First-principles data

Within transition-state theory with Eckart tunneling on ωB97M-V//ωB97X-D3(BJ), the gas-phase abstraction Ru(EtCp)(dmpd) + OH → Ru(CH3C(CH2)CHC(CH2)CH2)(EtCp) + H2O (dmpd: 2,4-dimethylpentadienyl) (remark: not checked against measurements; part of the path wasn't followed, so the barrier may be higher; overstated, as the saddle lies below the reactants) is found to have a log10 k at 100 °C (high-pressure limit, k in cm³ molecule⁻¹ s⁻¹) of -11.9, a log10 k at 200 °C (high-pressure limit, k in cm³ molecule⁻¹ s⁻¹) of -12.2, a log10 k at 300 °C (high-pressure limit, k in cm³ molecule⁻¹ s⁻¹) of -12.4 and a log10 k at 400 °C (high-pressure limit, k in cm³ molecule⁻¹ s⁻¹) of -12.5.

Within r2SCAN, Ga2O3 (gallia) (C2/m) (β-Ga2O3 type, a > c > b, monoclinic angle 104°, [101] tension, other stress components relaxed) is found to have a stored elastic energy at 1% elongation of 0.4 meV/atom, a stored elastic energy at 2.5% elongation of 2.7 meV/atom, a stored elastic energy at 5% elongation of 11.0 meV/atom, a stored elastic energy at 7.5% elongation of 24.1 meV/atom, a stored elastic energy at 8.8% elongation of 32.4 meV/atom and a stored elastic energy at 10% elongation of 41.4 meV/atom.

the aqueous oxidation of the Ge-Ge bond of GeH(GeH3)(SiH3)-GeH3 (a cluster model of SiGe) by HO2⁻ (3 additional explicit water molecules, 1 M etchant, single-step oxidation) was studied in ωB97M-V/SMD//B3LYP-D4 (remark: this method missed its lab check), where its electronic energy of the reactant complex relative to the isolated reactants equals -28.6 kJ/mol and its ΔE_elec of the product complex vs. separated reactants equals -368.1 kJ/mol.

Within HSEsol, Ga on Zn's site next to a vacancy of In in InGaZnO4 (P2/m) (with its cations ordered, in its lowest form at each charge) (remark: not checked against measurements) is found to have a relaxation volume ΔV_rel of the -2 charge state, Fermi energy at the valence band edge of -1.1 Å³, a relaxation volume in charge state -2 with the Fermi level at the conduction band minimum of -8.4 Å³, a dΔE_f/dε for (001) in-plane biaxial strain (positive in tension), q = -2, εF = 0 at the VBM of 12 meV/% and a strain coefficient of the formation energy for uniaxial stress along [100], tension positive, charge state q = -2, EF = VBM of 24 meV/%.